Computed values

Calculations on Cr diffusion along the Σ9 (221)[1-10] STGB in fcc Au with PBEsol (remark: the same calculation in r2SCAN missed its lab check) yield a relative stability of substitutional Cr (energy above the lowest-energy Cr state there) of 0.00 eV, an energy of the Cr_Au–V_Au pair relative to the most stable Cr state there of 0.59 eV and a relative energy of the Cr interstitial or interstitialcy, referenced to the most stable Cr state there of 0.89 eV.